r²SCAN predicts that Sc2C3(211) surface (I4/mmm, no. 139) has an electron work function of 2.48 eV.

r²SCAN gives CaCu3(0001) surface (R-3m, no. 166) an electron work function of 2.70 eV.

r²SCAN gives the (101) surface of PdAu2 (Immm) an electron work function of 5.27 eV.

r²SCAN gives SrPdIn2(170) surface (Cmcm, no. 63) an electron work function of 3.11 eV.

r²SCAN predicts that Rb2PdPt(001) surface (P2_1/m, no. 11) has an electron work function of 1.65 eV.

r²SCAN gives Y3Ni2RhSb3(110) surface (I-4m2, no. 119) (no spin) an electron work function of 3.77 eV.

r²SCAN predicts that Co2Ni3Be4Si2(112) surface (Immm, no. 71) has an electron work function of 4.82 eV.

r²SCAN gives LaCoGe2(131) surface (Cmcm, no. 63) an electron work function of 3.68 eV.

r²SCAN gives Pd3Ge(100) surface (Pnma, no. 62) an electron work function of 4.81 eV.

r2SCAN+rVV10 predicts that Zr2CuSi2PSe(001) surface (P4/nmm, no. 129) has an electron work function of 4.90 eV.

r²SCAN predicts that Sc2InGa2(310) surface (P4/mbm, no. 127) has an electron work function of 4.04 eV.

r²SCAN gives Pr2PdSn6(151) surface (Cmmm, no. 65) an electron work function of 3.99 eV.